Relaxed structures from a DFT study of Ge on Sb's site in Al4Sb3As (P-43m)

They can include metastable forms and reference structures, such as a clean host or a free molecule. Learned potentials proposed many of the starting structures, and made any amorphous part.

A periodic cell (Al24As6GeSb17, charge -1), relaxed in r2SCAN+rVV10 with forces of up to 0.10 eV/Å left:
48
Lattice="-6.0351 -6.0351 6.0351 -6.0351 6.0351 6.0351 -6.0351 0 -12.0703" pbc="T T T"
Sb -9.031 0.017 -9.038
Al -7.375 1.556 -7.598
Al -10.607 -1.437 -7.473
As -6.05 0.026 -6.07
Sb -9.033 2.997 -6.065
As -12.053 -6.007 -6.01
Sb -9.07 -3.038 -6.02
As -12.079 -0.027 -6.01
Al -7.491 -1.431 -4.621
Al -10.608 1.442 -4.601
Al -4.588 1.448 -4.611
Al -10.723 -4.472 -4.479
Al -13.411 -1.559 -4.485
Ge -12.072 -3.015 -3.022
Sb -6.046 -3.019 -3.038
Sb -9.072 -0.032 -3.01
Sb -3.018 0.004 -3.023
Sb -12.072 3.011 -3.023
Sb -6.042 3.018 -3.028
Al -10.728 -1.556 -1.562
Al -4.59 -1.456 -1.455
Al -7.491 1.435 -1.462
Al -10.624 4.6 -1.454
Al -16.647 -1.428 -1.427
Al -13.529 1.439 -1.443
Sb -9.073 -3.001 -0.033
As -12.06 -0.028 -0.035
As -6.035 -0.001 -0.004
Sb -9.055 3.014 -0.006
Al -7.488 -1.463 1.433
Al -13.533 -1.439 1.427
Al -1.444 -1.435 1.442
Al -10.635 1.431 1.426
Al -4.572 1.442 1.445
Al -7.478 4.579 1.448
Sb -6.03 -3.019 3.021
Sb -15.108 0.018 2.991
Sb -9.052 -0.004 3.011
Sb -6.025 3.014 3.029
Al -7.48 -4.591 4.605
Al -10.617 -1.46 4.593
Al -13.532 1.442 4.583
Al -7.469 1.429 4.6
As -12.07 -0.001 6.033
Sb -9.049 3.013 6.032
Sb -9.034 -3.002 6.057
Al -10.613 1.437 7.49
Sb -9.03 -0.031 9.031

A periodic cell (Al24As6GeSb17, charge +1), relaxed in r2SCAN+rVV10:
48
Lattice="-6.0351 -6.0351 6.0351 -6.0351 6.0351 6.0351 -6.0351 0 -12.0703" pbc="T T T"
Sb -9.011 0.015 -9.038
Al -7.361 1.511 -7.529
Sb -9.094 -3.04 -6.031
As -12.05 0 -6.04
As -6.036 -0.01 -6.038
Sb -9.004 2.989 -6.048
As -12.06 6.027 -6.041
Al -7.512 -1.431 -4.619
Al -4.592 1.437 -4.598
Al -10.608 1.457 -4.61
Al -10.728 -4.528 -4.547
Al -13.352 -1.457 -4.495
Ge -12.068 -3.099 -3.03
Sb -15.054 -0.027 -3.024
Sb -9.091 -0.032 -3.016
Sb -3.014 -0.004 -3.023
Sb -12.065 3.007 -3.025
Sb -6.021 3.011 -3.009
Al -10.79 -1.46 -1.537
Al -4.601 -1.438 -1.458
Al -7.494 1.436 -1.463
Al -16.628 -1.439 -1.426
Al -13.527 1.466 -1.438
Al -10.619 4.597 -1.444
Sb -9.127 -3.023 -0.074
As -12.095 -0.001 -0.004
As -6.039 -0.004 -0.009
Sb -9.042 3.002 -0.002
Al -7.509 -1.447 1.408
Al -1.442 -1.433 1.438
Al -10.626 1.437 1.433
Al -4.571 1.434 1.446
Al -7.464 4.593 1.449
Al -13.527 -1.425 1.456
Sb -6.046 -3.026 2.998
Sb -15.119 0.016 3.002
Sb -9.052 -0.009 3.013
Sb -12.088 3.006 2.994
Sb -6.014 2.998 3.026
Al -7.472 -4.595 4.592
Al -10.596 -1.446 4.616
Al -4.584 -1.431 4.569
Al -13.524 1.442 4.583
Al -7.479 1.442 4.597
As -12.064 -0.004 6.035
Sb -9.063 3.009 6.03
Sb -8.98 -3.021 6.098
Al -10.61 1.436 7.488

A periodic cell (Al24As6GeSb17, charge +1, atomic moments summing to 0.9 μB), relaxed in r2SCAN+rVV10:
48
Lattice="-6.0351 -6.0351 6.0351 -6.0351 6.0351 6.0351 -6.0351 0 -12.0703" pbc="T T T"
Sb -8.991 0.03 -9.073
Al -10.607 -1.403 -7.469
Al -7.341 1.497 -7.544
Sb -8.994 2.988 -6.073
Sb -9.111 -3.034 -6.008
As -12.066 0.017 -6.038
As -6.025 -0.012 -6.043
As -12.054 6.021 -6.044
Al -7.5 -1.448 -4.604
Al -4.59 1.443 -4.6
Al -10.604 1.455 -4.598
Al -10.744 -4.559 -4.511
Al -13.398 -1.484 -4.532
Ge -12.066 -3.01 -3.058
Sb -9.084 -0.043 -3.013
Sb -3.008 0.004 -3.021
Sb -12.069 3.002 -3.015
Sb -6.048 2.997 -3.017
Al -10.781 -1.506 -1.505
Al -4.587 -1.445 -1.458
Al -16.627 -1.45 -1.447
Al -7.496 1.414 -1.435
Al -13.551 1.455 -1.443
Al -10.614 4.578 -1.444
Sb -9.09 -3.001 -0.034
As -12.09 0.01 -0.009
As -6.026 -0.009 -0.008
Sb -9.039 3.005 0.007
Al -13.528 -1.421 1.446
Al -7.492 -1.434 1.421
Al -10.629 1.443 1.435
Al -4.584 1.441 1.434
Al -7.47 4.591 1.45
Sb -6.022 -3.002 3.002
Sb -15.119 0.014 3.015
Sb -9.059 -0.015 3.014
Sb -12.079 3.009 3.008
Sb -6.026 3.004 3.019
Al -7.458 -4.587 4.599
Al -10.629 -1.44 4.607
Al -13.531 1.448 4.588
Al -7.489 1.449 4.586
As -12.081 0.004 6.034
Sb -9.062 3.009 6.028
Sb -9.019 -3.016 6.056
Al -10.619 1.433 7.472
Al -7.47 4.577 7.458
Sb -9.035 -0.024 9.028

A periodic cell (Al24As6GeSb17, atomic moments summing to 0.5 μB), relaxed in r2SCAN+rVV10:
48
Lattice="-6.0351 -6.0351 6.0351 -6.0351 6.0351 6.0351 -6.0351 0 -12.0703" pbc="T T T"
Sb -9.007 0.013 -9.052
Al -7.359 1.521 -7.562
As -6.038 -0.002 -6.056
Sb -9.009 2.988 -6.064
Sb -9.083 -3.046 -6.033
As -12.052 -0.014 -6.043
Al -7.501 -1.443 -4.625
Al -10.603 1.446 -4.613
Al -4.589 1.435 -4.609
Al -10.735 -4.514 -4.534
Al -13.37 -1.505 -4.514
Ge -12.066 -3.061 -3.035
Sb -15.05 -0.037 -3.047
Sb -9.081 -0.038 -3.021
Sb -3.013 -0.009 -3.033
Sb -12.064 3.002 -3.03
Sb -6.028 3.011 -3.024
Al -10.761 -1.506 -1.55
Al -4.591 -1.454 -1.464
Al -13.528 1.446 -1.45
Al -7.489 1.428 -1.469
Al -10.617 4.59 -1.457
Al -16.625 -1.442 -1.438
Sb -9.103 -3.017 -0.06
As -18.09 -0.003 -0.007
As -12.078 -0.013 -0.023
As -6.03 -0.008 -0.014
Sb -9.046 3.001 -0.013
Al -7.494 -1.462 1.41
Al -13.525 -1.439 1.439
Al -10.627 1.431 1.425
Al -4.563 1.435 1.437
Al -7.467 4.577 1.437
Sb -6.033 -3.026 2.998
Sb -15.117 0.013 2.985
Sb -9.047 -0.014 3.003
Sb -12.084 3.005 2.992
Sb -6.012 3.005 3.016
Al -7.473 -4.601 4.584
Al -10.6 -1.461 4.597
Al -4.567 -1.44 4.568
Al -13.532 1.436 4.574
Al -7.468 1.431 4.584
As -12.066 -0.009 6.023
Sb -9.052 3.003 6.02
Sb -8.996 -3.016 6.068
Al -10.608 1.428 7.477
Al -7.472 4.587 7.464

A periodic cell (Al48As12GeSb35, atomic moments summing to 0.5 μB), relaxed in r2SCAN+rVV10:
96
Lattice="6.0351 12.0703 6.0351 6.0351 6.0351 -12.0703 -6.0351 12.0703 -6.0351" pbc="T T T"
Al 1.323 19.654 -16.544
Sb 3.017 12.086 -15.085
Sb 0 15.101 -15.087
Sb 2.993 18.144 -15.103
Al 1.455 16.676 -13.521
Al 4.566 19.562 -13.518
Al 4.567 25.581 -13.521
As 0.002 12.082 -12.069
Sb 3.018 15.099 -12.071
As 0.002 18.14 -12.095
As 6.03 18.12 -12.07
Sb 2.996 21.154 -12.098
As 6.031 24.15 -12.067
As 6.036 6.072 -12.045
Sb 3.042 9.086 -12.04
As 6.027 12.067 -12.047
Al 1.46 13.514 -10.615
Al 7.485 13.514 -10.617
Al -1.435 16.684 -10.64
Al 4.588 16.668 -10.622
Al 1.456 19.566 -10.638
Al 7.478 19.566 -10.623
Al 4.572 22.695 -10.635
Al 4.698 10.532 -10.522
Sb 0.011 9.067 -9.051
Ge 6.038 9.091 -9.054
Sb 3.04 12.059 -9.067
Sb -0.008 15.099 -9.051
Sb 3.012 18.115 -9.051
Sb 3.018 24.154 -9.054
Sb 3.048 6.078 -9.039
Sb -3.022 12.076 -9.046
Sb 9.029 12.054 -9.035
Sb 6.035 15.1 -9.05
Sb 6.034 21.142 -9.049
Al 4.712 7.584 -7.595
Al 7.369 10.529 -7.58
Al 1.464 10.64 -7.482
Al -1.465 13.528 -7.467
Al 4.584 13.515 -7.486
Al 1.44 16.669 -7.481
Al 7.48 16.669 -7.483
Al 4.588 19.563 -7.486
Al 10.612 19.566 -7.468
Al 1.445 22.703 -7.484
Al 7.496 22.696 -7.47
Al 4.587 25.599 -7.482
Sb 3.056 9.056 -6.073
As 6.046 12.066 -6.058
Sb 3.019 3.036 -6.032
As 0.006 6.05 -6.037
Sb -3.017 9.07 -6.037
As 0 12.083 -6.033
Sb -3.048 15.087 -6
Sb 3.021 15.103 -6.037
Sb 9.054 15.099 -6.033
As -0.007 18.121 -6.033
As 6.039 18.122 -6.033
Sb 3.017 21.135 -6.031
Al 1.469 7.499 -4.606
Al -1.458 10.647 -4.583
Al 4.587 10.64 -4.605
Al 1.443 13.537 -4.589
Al 7.476 13.516 -4.603
Al -1.466 16.672 -4.588
Al 4.591 16.674 -4.589
Al 10.615 16.677 -4.589
Al 1.439 19.568 -4.584
Al 7.502 19.564 -4.591
Al 4.592 22.703 -4.586
Sb 0.002 3.033 -3.011
Sb 3.02 6.044 -3.019
Sb 0.003 9.066 -3.024
Sb 6.037 9.068 -3.024
Sb 3.019 12.086 -3.022
Sb -0.012 15.101 -3.015
Sb 6.046 15.105 -3.021
Sb 3.015 18.119 -3.015
Sb -0.009 21.137 -3.005
Al 4.585 7.497 -1.452
Al 4.588 13.533 -1.451
Al 1.44 16.668 -1.45
Al 7.498 16.684 -1.456
Al 4.592 19.568 -1.453
Al 1.448 4.601 -1.429
Al -1.436 7.48 -1.438
Al 1.443 10.639 -1.449
Al 1.429 22.717 -1.428
Sb 3.013 9.065 0
As 6.037 12.086 0
Sb 3.018 15.103 0.001
Al 4.585 10.635 1.446
Al 4.591 16.672 1.449
Al 1.445 19.565 1.445
Al 7.482 13.531 1.452
Sb 3.019 12.085 3.018

A periodic cell (Al48As12GeSb35, charge -1), relaxed in r2SCAN+rVV10:
96
Lattice="6.0351 12.0703 6.0351 6.0351 6.0351 -12.0703 -6.0351 12.0703 -6.0351" pbc="T T T"
Al 1.348 19.672 -16.538
Sb 0 15.104 -15.088
Sb 3 18.133 -15.103
Sb 3 24.114 -15.07
Al 4.601 13.502 -13.498
Al 1.455 16.679 -13.516
Al 4.572 19.552 -13.513
Al 4.573 25.578 -13.524
As 0.002 12.073 -12.068
Sb 3.018 15.089 -12.074
As -0.012 18.137 -12.102
Sb 2.998 21.144 -12.097
As 6.049 6.067 -12.038
Sb 3.036 9.075 -12.042
As 6.025 12.041 -12.042
Al 1.463 13.511 -10.613
Al -1.434 16.681 -10.641
Al 4.591 16.652 -10.621
Al 1.453 19.555 -10.647
Al 7.483 19.552 -10.62
Al 4.576 22.688 -10.635
Al 7.481 25.593 -10.615
Al 4.693 10.509 -10.505
Sb 0.014 9.055 -9.054
Ge 6.037 9.054 -9.054
Sb 3.037 12.043 -9.069
Sb -0.003 15.092 -9.059
Sb 6.037 15.076 -9.054
Sb 3.016 18.109 -9.06
Sb 6.036 21.129 -9.053
Sb 3.017 24.144 -9.056
Sb 3.041 6.065 -9.034
Sb -3.022 12.073 -9.048
Al 4.693 7.606 -7.601
Al 7.38 10.506 -7.602
Al 1.461 10.631 -7.476
Al -1.459 13.532 -7.473
Al 4.583 13.498 -7.485
Al 1.447 16.66 -7.486
Al 7.481 16.654 -7.486
Al 4.588 19.552 -7.487
Al 10.617 19.556 -7.459
Al 1.445 22.692 -7.49
Al 7.494 22.688 -7.47
Al 4.592 25.594 -7.487
Sb 3.036 9.038 -6.064
As 6.049 12.041 -6.068
Sb 3.023 3.024 -6.037
As 0.003 6.037 -6.038
Sb -3.02 9.057 -6.032
As -0.003 12.074 -6.034
Sb -3.037 15.073 -6.008
Sb 3.019 15.086 -6.041
Sb 9.054 15.09 -6.033
As 0.002 18.111 -6.035
As 6.037 18.106 -6.035
Sb 3.019 21.127 -6.036
Al 1.462 7.494 -4.598
Al -1.458 10.636 -4.577
Al 4.583 10.625 -4.613
Al 1.445 13.523 -4.586
Al 7.474 13.5 -4.611
Al -1.462 16.665 -4.593
Al 4.588 16.656 -4.59
Al 10.617 16.68 -4.589
Al 7.501 19.549 -4.59
Al 1.446 19.561 -4.583
Al 4.591 22.695 -4.581
Sb 0.001 3.02 -3.004
Sb -3.014 6.036 -3.013
Sb 3.019 6.036 -3.02
Sb -0.003 9.049 -3.017
Sb 6.036 9.055 -3.034
Sb 3.021 12.07 -3.023
Sb -0.01 15.09 -3.019
Sb 6.045 15.086 -3.025
Sb 3.02 18.108 -3.017
Sb -0.002 21.13 -3.006
Al 4.591 7.489 -1.455
Al 4.588 13.523 -1.452
Al 1.444 16.657 -1.451
Al 7.497 16.671 -1.459
Al 1.457 4.591 -1.429
Al 1.449 10.622 -1.45
Al 4.591 19.563 -1.449
Al 1.436 22.714 -1.425
Sb 3.017 9.051 0.002
As 0.001 12.07 0
As 6.039 12.074 0
Sb 3.019 15.092 0.002
As 0.001 18.107 0.001
Al 1.454 7.461 1.448
Al 4.587 10.624 1.448
Al 7.484 13.528 1.452
Al 4.595 16.66 1.452
Sb 3.022 12.074 3.022

A periodic cell (Al24As6GeSb17, charge +1, net moment 2 μB), relaxed in HSE06 with forces of up to 0.15 eV/Å left:
48
Lattice="-6.0351 -6.0351 6.0351 -6.0351 6.0351 6.0351 -6.0351 0 -12.0703" pbc="T T T"
Sb -8.986 0.033 -9.077
Al -10.603 -1.407 -7.48
Al -7.352 1.49 -7.526
Sb -8.994 2.998 -6.065
Sb -9.107 -3.024 -6.015
As -12.059 0.017 -6.044
As -6.015 -0.016 -6.039
Al -7.503 -1.449 -4.598
Al -4.585 1.443 -4.586
Al -10.604 1.458 -4.596
Al -10.73 -4.568 -4.525
Al -13.41 -1.467 -4.534
Ge -12.06 -3.016 -3.072
Sb -9.094 -0.042 -3.016
Sb -3.006 0.001 -3.019
Sb -12.068 3.006 -3.015
Sb -6.047 2.993 -3.008
Al -16.624 -1.452 -1.452
Al -10.783 -1.497 -1.494
Al -4.584 -1.451 -1.463
Al -7.505 1.415 -1.438
Al -13.556 1.46 -1.449
Al -10.607 4.571 -1.449
Sb -9.093 -3.012 -0.033
As -12.101 0.013 -0.001
As -6.027 -0.01 -0.01
Sb -9.041 3.004 0.008
Al -7.498 -1.433 1.424
Al -10.627 1.447 1.441
Al -4.587 1.444 1.441
Al -13.53 -1.424 1.463
Al -7.474 4.586 1.452
Sb -6.023 -3.002 2.994
Sb -15.119 0.015 3.019
Sb -9.061 -0.011 3.014
Sb -12.078 3.013 3.005
Sb -6.025 3.008 3.02
Al -7.456 -4.587 4.587
Al -10.623 -1.44 4.605
Al -13.53 1.452 4.578
Al -7.491 1.452 4.579
As -12.081 0.005 6.035
Sb -9.06 3.009 6.024
As -6.024 6.015 6.023
Sb -9.013 -3.029 6.058
Al -10.613 1.439 7.473
Al -7.473 4.569 7.46
Sb -9.037 -0.018 9.031

A periodic cell (Al24As6GeSb17, net moment 1 μB), relaxed in HSE06 with forces of up to 0.10 eV/Å left:
48
Lattice="-6.0351 -6.0351 6.0351 -6.0351 6.0351 6.0351 -6.0351 0 -12.0703" pbc="T T T"
Sb -9.002 0.019 -9.057
Al -7.36 1.509 -7.546
As -12.043 -0.004 -6.051
Sb -9.007 3 -6.063
Sb -9.088 -3.035 -6.036
As -6.026 -0.012 -6.048
Al -7.502 -1.453 -4.619
Al -4.586 1.437 -4.597
Al -10.598 1.455 -4.612
Al -10.729 -4.529 -4.549
Al -13.372 -1.488 -4.522
Ge -12.066 -3.07 -3.038
Sb -15.049 -0.033 -3.034
Sb -9.085 -0.037 -3.032
Sb -3.012 -0.009 -3.032
Sb -12.065 3.007 -3.032
Sb -6.029 3.012 -3.016
Al -10.759 -1.492 -1.538
Al -4.588 -1.461 -1.47
Al -7.499 1.427 -1.469
Al -13.533 1.456 -1.453
Al -10.612 4.575 -1.461
Al -16.627 -1.453 -1.446
Sb -9.106 -3.025 -0.06
As -12.089 -0.005 -0.013
As -6.029 -0.009 -0.017
Sb -9.042 3.005 -0.01
Al -7.5 -1.463 1.41
Al -10.619 1.437 1.43
Al -4.563 1.437 1.442
Al -7.47 4.572 1.444
Al -13.531 -1.443 1.45
Sb -6.03 -3.024 2.99
Sb -15.122 0.015 2.994
Sb -9.048 -0.013 3.003
Sb -12.08 3.007 2.992
Sb -6.015 3.004 3.015
Al -7.473 -4.599 4.572
Al -10.595 -1.462 4.597
Al -4.564 -1.442 4.557
Al -13.531 1.438 4.566
Al -7.477 1.436 4.578
As -12.066 -0.009 6.024
Sb -9.053 3.006 6.018
As -6.031 6.023 6.019
Sb -8.989 -3.023 6.068
Al -10.6 1.428 7.476
Al -7.48 4.577 7.467

A periodic cell (Al24As6GeSb17, charge -1), relaxed in HSE06:
48
Lattice="-6.0351 -6.0351 6.0351 -6.0351 6.0351 6.0351 -6.0351 0 -12.0703" pbc="T T T"
Sb -9.031 0.018 -9.038
Al -7.378 1.558 -7.601
Al -10.604 -1.44 -7.477
As -6.05 0.026 -6.07
Sb -9.033 2.997 -6.066
As -12.053 -6.007 -6.01
Sb -9.07 -3.037 -6.02
As -12.079 -0.028 -6.011
Al -7.494 -1.434 -4.617
Al -10.604 1.444 -4.598
Al -4.584 1.451 -4.608
Al -10.72 -4.469 -4.476
Al -13.415 -1.562 -4.481
Ge -12.071 -3.015 -3.022
Sb -6.046 -3.019 -3.038
Sb -9.072 -0.031 -3.01
Sb -3.018 0.004 -3.022
Sb -12.072 3.011 -3.023
Sb -6.042 3.018 -3.028
Al -10.725 -1.559 -1.565
Al -4.587 -1.459 -1.459
Al -7.495 1.438 -1.466
Al -10.62 4.596 -1.458
Al -16.644 -1.431 -1.431
Al -13.533 1.442 -1.446
Sb -9.073 -3.001 -0.033
As -12.06 -0.028 -0.035
As -6.035 -0.001 -0.004
Sb -9.055 3.014 -0.006
Al -7.491 -1.466 1.436
Al -13.536 -1.442 1.43
Al -1.448 -1.438 1.446
Al -10.631 1.433 1.43
Al -4.568 1.445 1.448
Al -7.482 4.576 1.452
Sb -6.03 -3.019 3.021
Sb -15.108 0.019 2.991
Sb -9.052 -0.004 3.011
Sb -6.025 3.014 3.029
Al -7.484 -4.588 4.602
Al -10.613 -1.463 4.59
Al -13.535 1.444 4.579
Al -7.473 1.431 4.597
As -12.07 -0.001 6.033
Sb -9.049 3.013 6.032
Sb -9.034 -3.002 6.057
Al -10.609 1.439 7.493
Sb -9.03 -0.03 9.031

A periodic cell (Al24As6GeSb17, charge +1), relaxed in HSE06:
48
Lattice="-6.0351 -6.0351 6.0351 -6.0351 6.0351 6.0351 -6.0351 0 -12.0703" pbc="T T T"
Sb -9.001 0.017 -9.047
Al -7.372 1.477 -7.487
As -12.026 0.029 -6.062
Sb -9.106 -3.031 -6.036
As -6.031 -0.033 -6.017
Sb -8.993 3.006 -6.042
Al -10.723 -4.564 -4.587
Al -7.522 -1.458 -4.605
Al -4.604 1.427 -4.578
Al -10.601 1.479 -4.604
Al -13.338 -1.401 -4.514
Ge -12.076 -3.145 -3.037
Sb -6.063 -3.023 -3.023
Sb -15.052 -0.017 -3.025
Sb -9.092 -0.018 -3.029
Sb -3.016 -0.009 -3.021
Sb -12.07 3.014 -3.02
Al -4.597 -1.453 -1.456
Al -10.794 -1.408 -1.523
Al -7.504 1.441 -1.455
Al -16.612 -1.459 -1.442
Al -13.542 1.475 -1.445
Al -10.617 4.58 -1.449
Sb -9.156 -3.036 -0.076
As -12.113 0.028 0.014
As -6.035 -0.003 -0.01
Sb -9.043 3.011 0.002
Al -7.516 -1.446 1.405
Al -13.523 -1.437 1.476
Al -4.564 1.439 1.452
Al -10.621 1.459 1.451
Al -7.468 4.58 1.451
Sb -12.051 -3.018 3.042
Sb -6.048 -3.021 2.992
Sb -15.128 0.013 3.004
Sb -9.051 -0.005 3.011
Sb -6.006 3.008 3.015
Al -7.464 -4.608 4.576
Al -10.586 -1.443 4.622
Al -4.577 -1.436 4.554
Al -13.538 1.437 4.576
Al -7.482 1.456 4.577
As -12.066 -0.004 6.039
Sb -9.06 3.011 6.026
As -6.032 5.997 6.007
Sb -8.946 -3.03 6.105
Al -10.604 1.444 7.482
Al -7.482 4.579 7.475

A periodic cell (Al24As6GeSb17, charge +1), relaxed in DD-RSH-CAM with forces of up to 0.14 eV/Å left:
48
Lattice="-6.0351 -6.0351 6.0351 -6.0351 6.0351 6.0351 -6.0351 0 -12.0703" pbc="T T T"
Sb -8.988 0.031 -9.076
Al -10.604 -1.406 -7.477
Al -7.352 1.489 -7.526
Sb -8.995 2.995 -6.064
Sb -9.106 -3.026 -6.015
As -6.016 -0.016 -6.039
Al -7.502 -1.448 -4.599
Al -4.585 1.442 -4.588
Al -10.606 1.457 -4.596
Al -10.73 -4.568 -4.525
Al -13.411 -1.467 -4.536
Ge -12.06 -3.016 -3.071
Sb -9.092 -0.041 -3.016
Sb -3.005 0.002 -3.019
Sb -12.068 3.005 -3.014
Sb -6.047 2.993 -3.01
Al -16.624 -1.452 -1.451
Al -10.782 -1.496 -1.494
Al -4.584 -1.449 -1.462
Al -7.503 1.415 -1.437
Al -13.555 1.459 -1.448
Al -10.608 4.572 -1.448
Sb -9.092 -3.011 -0.033
As -12.1 0.013 -0.002
As -6.027 -0.01 -0.009
Sb -9.04 3.004 0.008
Al -7.497 -1.432 1.424
Al -10.627 1.446 1.44
Al -4.586 1.443 1.439
Al -13.53 -1.423 1.46
Al -7.473 4.587 1.452
Sb -6.023 -3.002 2.996
Sb -15.118 0.014 3.018
Sb -9.062 -0.011 3.014
Sb -12.078 3.012 3.005
Sb -6.025 3.007 3.02
Al -7.456 -4.587 4.589
Al -10.625 -1.44 4.605
Al -13.53 1.451 4.58
Al -7.491 1.451 4.58
As -12.082 0.004 6.034
As -6.025 0.018 6.026
Sb -9.06 3.009 6.025
As -6.023 6.015 6.022
Sb -9.015 -3.027 6.057
Al -10.615 1.438 7.473
Al -7.472 4.571 7.46
Sb -9.037 -0.018 9.03

A periodic cell (Al24As6GeSb17, net moment 1 μB), relaxed in DD-RSH-CAM:
48
Lattice="-6.0351 -6.0351 6.0351 -6.0351 6.0351 6.0351 -6.0351 0 -12.0703" pbc="T T T"
Sb -9.004 0.017 -9.056
Al -7.362 1.509 -7.546
As -12.045 -0.005 -6.05
Sb -9.008 2.998 -6.063
Sb -9.086 -3.037 -6.036
As -6.027 -0.012 -6.048
Al -7.502 -1.451 -4.62
Al -4.587 1.436 -4.599
Al -10.599 1.453 -4.612
Al -10.727 -4.529 -4.548
Al -13.374 -1.488 -4.522
Ge -12.066 -3.069 -3.038
Sb -15.05 -0.032 -3.036
Sb -9.083 -0.036 -3.03
Sb -3.012 -0.009 -3.032
Sb -12.065 3.007 -3.032
Sb -6.028 3.012 -3.018
Al -10.757 -1.493 -1.538
Al -4.589 -1.46 -1.469
Al -7.496 1.428 -1.469
Al -13.532 1.454 -1.453
Al -10.613 4.578 -1.46
Al -16.627 -1.451 -1.445
Sb -9.105 -3.024 -0.059
As -12.087 -0.006 -0.014
As -6.03 -0.009 -0.016
Sb -9.042 3.005 -0.01
Al -7.499 -1.462 1.411
Al -13.529 -1.443 1.448
Al -10.62 1.436 1.429
Al -4.563 1.436 1.441
Al -7.469 4.574 1.443
Sb -6.031 -3.025 2.992
Sb -15.12 0.014 2.993
Sb -9.048 -0.012 3.003
Sb -12.081 3.007 2.992
Sb -6.015 3.004 3.015
Al -7.473 -4.6 4.573
Al -10.596 -1.461 4.597
Al -4.566 -1.442 4.559
Al -13.531 1.437 4.567
Al -7.476 1.435 4.579
As -12.066 -0.009 6.024
Sb -9.053 3.005 6.019
As -6.029 6.023 6.02
Sb -8.991 -3.022 6.067
Al -10.602 1.428 7.476
Al -7.479 4.579 7.466

A periodic cell (Al24As6GeSb17, charge -1), relaxed in DD-RSH-CAM:
48
Lattice="-6.0351 -6.0351 6.0351 -6.0351 6.0351 6.0351 -6.0351 0 -12.0703" pbc="T T T"
Sb -9.031 0.018 -9.038
Al -7.377 1.557 -7.6
Al -10.605 -1.439 -7.476
As -6.05 0.026 -6.07
Sb -9.033 2.997 -6.066
As -12.053 -6.007 -6.01
Sb -9.07 -3.037 -6.02
As -12.079 -0.028 -6.011
Al -7.494 -1.433 -4.618
Al -10.605 1.444 -4.599
Al -4.585 1.45 -4.608
Al -10.72 -4.47 -4.477
Al -13.414 -1.561 -4.482
Ge -12.071 -3.015 -3.022
Sb -6.046 -3.019 -3.038
Sb -9.072 -0.031 -3.01
Sb -3.018 0.004 -3.023
Sb -12.072 3.011 -3.023
Sb -6.042 3.018 -3.028
Al -10.726 -1.559 -1.565
Al -4.588 -1.458 -1.458
Al -7.494 1.437 -1.465
Al -10.621 4.597 -1.457
Al -16.645 -1.431 -1.43
Al -13.532 1.441 -1.446
Sb -9.073 -3.001 -0.033
As -12.06 -0.028 -0.035
As -6.035 -0.001 -0.004
Sb -9.055 3.014 -0.006
Al -7.49 -1.465 1.435
Al -13.535 -1.441 1.43
Al -1.447 -1.437 1.445
Al -10.632 1.432 1.429
Al -4.569 1.444 1.448
Al -7.481 4.576 1.451
Sb -6.03 -3.019 3.021
Sb -15.108 0.019 2.991
Sb -9.052 -0.004 3.011
Sb -6.025 3.014 3.029
Al -7.483 -4.589 4.602
Al -10.614 -1.462 4.591
Al -13.534 1.444 4.58
Al -7.472 1.43 4.598
As -12.07 -0.001 6.033
Sb -9.049 3.013 6.032
Sb -9.034 -3.002 6.057
Al -10.61 1.438 7.492
Sb -9.03 -0.03 9.031

A periodic cell (Al24As6GeSb17, charge +1), relaxed in DD-RSH-CAM:
48
Lattice="-6.0351 -6.0351 6.0351 -6.0351 6.0351 6.0351 -6.0351 0 -12.0703" pbc="T T T"
Sb -9.003 0.017 -9.046
Al -7.372 1.48 -7.492
As -12.03 0.024 -6.059
Sb -9.103 -3.033 -6.036
As -6.031 -0.03 -6.02
Sb -8.996 3.003 -6.043
Al -10.724 -4.56 -4.583
Al -7.52 -1.453 -4.607
Al -4.601 1.429 -4.58
Al -10.603 1.476 -4.605
Al -13.343 -1.41 -4.515
Ge -12.075 -3.135 -3.035
Sb -6.062 -3.025 -3.024
Sb -15.053 -0.019 -3.026
Sb -9.091 -0.019 -3.027
Sb -3.016 -0.009 -3.022
Sb -12.069 3.012 -3.02
Al -10.789 -1.417 -1.523
Al -4.599 -1.449 -1.455
Al -7.502 1.44 -1.457
Al -16.615 -1.454 -1.44
Al -13.54 1.472 -1.443
Al -10.617 4.583 -1.448
Sb -9.149 -3.033 -0.072
As -12.109 0.023 0.011
As -6.036 -0.003 -0.009
Sb -9.043 3.01 0.001
Al -7.514 -1.446 1.407
Al -4.565 1.438 1.449
Al -10.623 1.456 1.448
Al -7.467 4.584 1.45
Al -13.522 -1.435 1.473
Sb -12.051 -3.02 3.04
Sb -6.048 -3.022 2.993
Sb -15.127 0.014 3.003
Sb -9.051 -0.004 3.011
Sb -6.007 3.005 3.016
Al -7.467 -4.606 4.578
Al -10.587 -1.443 4.62
Al -4.579 -1.435 4.555
Al -13.536 1.438 4.579
Al -7.48 1.453 4.58
As -12.066 -0.004 6.038
Sb -9.061 3.01 6.027
As -6.032 6.001 6.009
Sb -8.954 -3.028 6.101
Al -10.606 1.442 7.483
Al -7.482 4.583 7.475
